Calculated properties

1. francium technetium fluoride FrTcF6 (#166): r2SCAN meta-GGA hole effective mass in the ab plane 30 m_e, hole effective mass along the c axis 26 m_e
2. strontium titanium fluoride SrTiF6 (#148): r2SCAN meta-GGA hole effective mass in the ab plane 31 m_e, hole effective mass along the c axis 19 m_e
3. Cs2Cu2ThTe4 (C2/m): r²SCAN+rVV10 mh* (∥ b) 0.30 m_e, effective mass of holes in the a direction 1.4 m_e
4. AlSrB3O6F2 (#14): r2SCAN meta-GGA mh* (∥ b) 19 m_e, hole effective mass at 14° from the normal to the bc plane 30 m_e
5. sodium iron oxide Na3FeO4 (#13): r²SCAN+U hole effective mass mh* at 9° from [001] 7.3 m_e, mh* (∥ b) 34 m_e, hole effective mass at 9° from the normal to the bc plane 49 m_e
6. Ag2S2O7 (#12): r2SCAN meta-GGA mh* (∥ b) 1.1 m_e, hole effective mass at 21° from [101] 1.4 m_e
7. barium magnesium beryllium fluoride BaMgBe2F8 (#12): r2SCAN meta-GGA mh* (∥ b) 2.7 m_e, effective mass of holes in the a direction 3.8 m_e
8. orthorhombic La2CoO4 (Cmce): r²SCAN+U effective mass of holes in the a direction 0.97 m_e, hole effective mass along the c axis 4.2 m_e
9. C4H18Cl3GdN6O8 (#15): r²SCAN+rVV10 mh* (∥ b) 11 m_e, effective mass of holes at 7° to the a-axis 15 m_e
10. barium magnesium fluoride Ba6Mg7F26 (#71): r2SCAN meta-GGA mh* (∥ b) 4.6 m_e, effective mass of holes in the a direction 28 m_e
11. C3H12Li2N6O7S (#15): r²SCAN+rVV10 mh* (∥ b) 3.5 m_e, hole effective mass at 25° from [101] 10 m_e, hole effective mass at 18° from [10−1] 25 m_e
12. C9H10ClNO3S (P-1): r²SCAN+rVV10 mh* (∥ b) 2.2 m_e, hole effective mass mh* at 6° from [001] 22 m_e